C12H36Cl12O6S6Tc3 (space group P-1) by vdW-DF-cx => volume 13 Å3/atom
manganese pyrophosphate (space group C2/m, #12), same cell size and shape as Co2P2O7 by HSE06+BSE => Eb^exc of the direct-exciton ground state 0.866 eV, n at 589 nm including e–h interaction 1.718; vs lab value: unstrained Mn2P2O7 (C2/m): refractive index = 1.695 (at 589 nm)
BaCdBiH (space group P4/nmm, #129), same cell size and shape as BaCdBiF by TASK => calculated E_gap 0.8 eV
Cs2GeBr4 (space group I4/mmm, #139) by PET-MAD-S 1.6 (machine-learned potential) => volume 39 Å3/atom
hcp ruthenium (space group P6_3/mmc, #194) by DFT (PBEsol) (remark: doubtful) => average Fermi velocity 6.596 10⁵ m/s
Ga7P5As2 (space group I-4m2, #119) by MS-PBEl => calculated min. direct gap 1.674 eV
Na3BrI2 (space group Imm2, #44) by TASK => conduction-band effective mass 0.42 m0
La7O5F11 (space group C2, #5) by SevenNet-l3i5 (machine-learned potential) => volume 16 Å3/atom
mercurous fluoride (space group F-43m, #216) by HSE06+D3(BJ) (remark: doubtful: it includes the strain energy of another functional's geometry) => E_form -0.7 eV/atom; vs lab value: Hg2F2 (tetragonal, I4/mmm): formation enthalpy = -485.3 kJ/mol (298 K)
HfPtCuIn (space group P4_2/mmc, #131) by DFT (PBEsol) => near-Fermi-level density of states (DOS, window half-width ≈ 0.4 eV) 0.509 states/eV per atom, energy relative to the F-43m ordering 150.2 meV per atom
RuRhNiCu (space group Cmm2) by r2SCAN meta-GGA => volume 13 Å3/atom
Cu2GaAlO4 (space group P-3m1, #164), biaxially strained by +1.6% in the (0001) plane, cell otherwise fixed by DFT (PBEsol) => conduction-band effective mass 0.54 m0
Ni2AgCu3Al2 (space group R3m) by SevenNet-l3i5 (machine-learned potential) => E_form -0.2 eV/atom
Al5Ga2P6As (space group R3m, #160) by DFT (PBEsol) => conduction-band effective mass 0.33 m0
Cu2CdGeTe4 (space group I-42m, #121), +2% [001] uniaxial strain, lateral dimensions fixed by DFT (PBEsol) => calculated E_gap 0.0 eV
4H(b)-tantalum diselenide, uniaxial strain ∥ [11-20]: -2.4% by DFT-LDA => near-Fermi-level density of states (DOS, window half-width ≈ 0.4 eV) 0.550 states/eV per atom
NaAlTe2 (space group I-42d, #122) by optPBE-vdW => calculated min. direct gap 2.145 eV
CdZn5Se4Te2 (space group P31m), -1.6% biaxial strain in the (0001) plane by PBEsol0 => calculated min. direct gap 2.349 eV
TiCrIrZn (space group F-43m, #216), uniaxial strain ∥ [001]: -3% by DFT (PBEsol) => near-Fermi-level density of states (DOS, window half-width ≈ 0.2 eV) 0.275 states/eV per atom, average Fermi velocity 2.183 10⁵ m/s, spin polarization near EF -66.12 %, largest atomic spin magnetic moment 2.792 μB, magnetocrystalline anisotropy energy (MAE, easy axis positive) -0.133 meV per atom, MAE density (easy axis if positive) -1.557 MJ/m³
FeAg8 (space group I4/mmm, #139) by SevenNet-0 (machine-learned potential) => frequency of the lowest Γ-point optical mode (negative values denote imaginary frequencies) 63.61 1/cm
Cs3Tl2GaO6 (space group C2/m, #12), +0.75% isotropic strain within the (010) plane by TPSS => calculated min. direct gap 1.456 eV
AuInSnTe4 (space group I-4, #82), same cell size and shape as AgInSnTe4 by DFT-LDA => calculated min. direct gap 0.185 eV
tin carbide (space group P6_3mc, #186) by DFT (PBEsol) => relative total energy (P3m1 phase taken as zero) -0.84 meV per atom
Ba3CoC4 (space group C2/m, #12) by HSE06 hybrid DFT => calculated E_gap 0.0 eV
CaY2O4 (space group Fd-3m), on the lattice of CaLa2O4 by DFT (PBEsol) => Poisson's ratio νH in the Hill approximation 0.192, aggregate compressional wave velocity VP 5.573 km s⁻¹, aggregate shear-wave velocity VS 3.440 km s⁻¹, Debye temperature ΘD from the average sound velocity 429.4 K
2H delafossite silver aluminate, +1.2% isotropic strain within the (11-20) plane by r2SCAN meta-GGA => calculated min. direct gap 2.764 eV
C5H4N2O3Se2 (space group P-1, #2), P = 2 GPa by DFT-LDA => conduction-band effective mass 1.95 m0
InNiSb (space group F-43m) by DFT (PBEsol) => E_form -0.2 eV/atom
Pb4SSeTe2 (space group P4/mmm, #123) by HSE06 hybrid DFT => calculated E_gap 0.6 eV
Ba2AlO3Br (space group P4/nmm) by optB88-vdW => conduction-band effective mass 0.50 m0
In4Ga2P5As (space group P3m1, #156) by r²SCANh => calculated min. direct gap 1.022 eV
Ti4Rh4Bi3As (space group P-43m, #215) by revTPSS => E_form -0.5 eV/atom